formula & space group & case & method & result \\
\hline
InGaAl4As6 & C222 & +2.4% biaxial strain in the (001) plane, other dimensions held & PET-MAD-S 1.6+D3(BJ) (machine-learned potential) & energy relative to the unstrained cell 12.02 meV/atom; mean in-plane stress, positive in tension 3.293 GPa \\
Li$_{2}$TaNbO$_{6}$ (lithium tantalum niobium oxide) & C2, monoclinic & under biaxial strain of -0.75% in the (001) plane & LDA & volume 11.2 Å³ per atom \\